DFT results

Nb in place of one Al atom 5.8 Å below the Al-terminated RuAl(100) surface was studied in rev-vdW-DF2, where its height of Nb above the clean surface's top atoms equals -5.77 Å, its displacement of Nb from the lattice site equals 0.03 Å, its distance from Nb to the nearest Ru equals 2.62 Å, its distance from Nb to the nearest Al equals 3.00 Å, its Bader charge of Nb equals 1.24 e and its largest displacement of a host atom equals 0.07 Å.
Nb substituting for one Si atom in the outermost atomic layer of Si-terminated NiSi2(111) (niobium relaxes away from the ideal site) was studied in rev-vdW-DF2, where its height of Nb above the clean surface's top atoms equals -2.17 Å, its displacement of Nb from the lattice site equals 2.17 Å, its distance from Nb to the nearest Si equals 2.50 Å, its distance from Nb to the nearest Ni equals 2.76 Å, its Bader charge of Nb equals 0.79 e and its largest displacement of a host atom equals 0.35 Å.
Nb substituting for one Si atom in the topmost atomic layer of Si-terminated C54 TiSi2(111) (c > b > a cell setting, Nb does not stay on the site when relaxed) was studied in rev-vdW-DF2 (remark: the clean surface is partly reconstructed), where its height of Nb above the clean surface's top atoms equals 0.46 Å, its displacement of Nb from the lattice site equals 2.25 Å, its distance from Nb to the nearest Ti equals 2.49 Å, its distance from Nb to the nearest Si equals 2.55 Å, its Bader charge of Nb equals 0.39 e and its largest displacement of a host atom equals 0.49 Å.
Within rev-vdW-DF2, Al/Sc-terminated Al3Sc(111) with one Sc atom 4.9 Å below the surface replaced by Nb is found to have a height of Nb above the clean surface's top atoms of -4.94 Å, a displacement of Nb from the lattice site of 0.02 Å, a distance from Nb to the nearest Al of 2.87 Å, a Bader charge of Nb of -0.19 e and a largest displacement of a host atom of 0.06 Å.
Within rev-vdW-DF2, substitutional Nb at the Co site 0.7 Å below the Si-terminated CoSi2(111) surface is found to have a height of Nb above the clean surface's top atoms of -0.24 Å, a displacement of Nb from the lattice site of 0.44 Å, a distance from Nb to the nearest Si of 2.59 Å, a Bader charge of Nb of 0.82 e and a largest displacement of a host atom of 0.59 Å.